a-InGaZnO (In:Ga:Zn = 5:1:6), O atom (bonded to 1 In, 1 Ga and 2 Zn; 3.57 Å from the defect) at an O vacancy (charge 0; the missing O was bonded to 2 In and 2 Zn; nearest metals Zn at 1.7 Å, In at 1.8 Å, In at 2.0 Å, Zn at 2.4 Å and Zn at 3.1 Å); HSE06 on r2SCAN geometries (remark: such values missed their lab check; a learned potential made the glass); ¹⁷O quadrupolar coupling constant C_Q: -2.23 MHz
interstitial H in amorphous In-Ga-Zn oxide (In:Ga:Zn = 1:1:4), 156-atom sample no. 5, Fermi level at the conduction band minimum, against ½H2; HSE06 (relaxed in HSE06) (remark: a learned potential made the glass; not checked against measurements; includes a lasting rearrangement of the glass); lowest formation energy over all sites for a hydroxyl next to two trapped electrons at charge -1: 0.09 eV
CH$_2$FI → CH$_2$F + I (gas phase); PBE0-D3(BJ)//ωB97X-D3(BJ) (remark: not checked against measurements); bond dissociation energy at 0 K: 2.25 eV
decomposition of surface-bound SiF$_3$CH$_3$ to surface-bound CH$_3$ and SiF$_3$ on silicon-terminated TaSi$_2$(10$\bar{1}$2); rev-vdW-DF2 (remark: not checked against measurements); ΔE$_r$ (each adsorbed species calculated separately): -0.26 eV
the gas-phase dissociative ionization e⁻ + TeH(vinyl) → TeH + C2H3⁺ + 2 e⁻; ωB97M-V//ωB97X-D3(BJ) (remark: not checked against measurements); minimum energy thermochemically required for the reaction at 0 K: 11.00 eV
vanadium on W's site beside a vacancy of S in free-standing monolayer 2H-WS2; DFT-HSE06 (remark: a hybrid suits the metal reservoir poorly; a lower bound, as the guest's own compounds aren't counted; not checked against measurements); defect formation energy in the neutral charge state, W-rich limit, bulk bcc V as the V reservoir: 1.52 eV; defect formation energy in the neutral charge state, S-rich limit, bulk bcc V as the V reservoir: 0.15 eV
beta-silicon nitride, C$_{\mathrm{N}}$-V$_{\mathrm{N}}$ pair, charge -1, spin 1/2, on the N site with 3 Si at a mean 1.73 Å and the N site with 3 Si at a mean 1.74 Å, about Cs symmetry, nucleus: N with 3 Si at 1.72 to 1.77 Å, 1.77 Å from the atom with the most spin; DFT-HSE06; ¹⁴N Fermi contact hyperfine constant: 32.8 MHz; dipolar hyperfine coupling T of ¹⁴N (A∥ = A$_{iso}$ + 2T): 3.81 MHz; ¹⁴N quadrupole coupling constant e²qQ/h: -2.28 MHz; EFG asymmetry parameter η: 0.08; local spin population from Voronoi analysis: 0.081 electrons; PAW-sphere s spin population of the atom: 0.011 electrons
amorphous InGaZnO$_4$, In atom (bonded to 5 O; to 6 O without the defect; 3.52 Å from the defect) at interstitial H (charge -1; as H on metal; nearest metals Ga at 1.8 Å, In at 1.9 Å, Ga at 2.7 Å, Zn at 3.0 Å and In at 3.1 Å); LAK on r2SCAN geometries (remark: such values missed their lab check, which had only other elements; a learned potential made the glass; usually not the lowest form at this charge); nuclear quadrupole interaction constant C_Q(¹¹⁵In): 291 MHz
rhombohedral Mo$_6$SbS$_8$ [R$\bar{3}$, #148], r2SCAN structure; PBEsol + Boltzmann transport with a constant mean free path (remark: the same calculation in r2SCAN missed its lab check; a component's sign depends on the scattering that is assumed; so anisotropic that a polycrystal's value can lie far from the mean); low-field Hall coefficient R$_0$ for H ∥ a at T = 295 K: 5.66 ×10⁻¹⁰ m³/C; ordinary weak-field Hall coefficient at 295 K with the field along the c axis (negative for electron-like carriers): 10.3 ×10⁻¹⁰ m³/C; direction-averaged initial slope dρ_H/dB of the ordinary Hall resistivity at 295 K (negative if electron-like): 7.20 ×10⁻¹⁰ m³/C
a-InGaZnO (In:Ga:Zn = 1:3:6), O atom (bonded to 2 Ga and 2 Zn; to 2 Ga and 1 Zn without the defect; 3.01 Å from the defect) at an O vacancy (charge 0; the missing O was bonded to 1 Ga and 2 Zn; nearest metals Ga at 1.5 Å, Zn at 1.6 Å, Zn at 2.6 Å, Ga at 2.9 Å and Zn at 3.7 Å); DFT-r2SCAN (remark: such values missed their lab check; a learned potential made the glass; includes a lasting rearrangement of the glass); ¹⁷O quadrupolar coupling constant C_Q: 1.97 MHz; EFG asymmetry parameter η: 0.71
hydrogenated amorphous silicon nitride (SiN:H) with 20% H (modelled as Si44N62H26), reaction Si-H + CH3OH → Si-OCH3 + H2 of one molecule with one Si-H bond, at one 1.48 Å bond picked for a low transition state, with the attacked Si bonded to 1 H and 3 N, and the leaving H to 1 Si; PBE0-D3(BJ) on r2SCAN+rVV10 geometries (remark: the glass is a bond-switching model); calculated E$_{LUMO}$ − E$_{HOMO}$ at Γ for the starting cell without the molecule: 5.20 eV; calculated cell bandgap at the Γ point with the molecule adjacent, prior to reaction: 5.21 eV; calculated supercell bandgap at the Γ point in the transition state: 5.22 eV; calculated supercell band gap at Γ in the product state: 5.20 eV
Co [P63/mmc], free-standing 0.98 nm diameter [2-1-10] nanowire, 18 atoms per repeat; DFT-PBEsol (remark: a lower magnetic state may have been missed); largest local magnetic moment on any atom: 1.78 μB; minimum local magnetic moment (negative if antiparallel to the largest): 1.50 μB; sum of local magnetic moments per 18-atom cell: 30.35 μB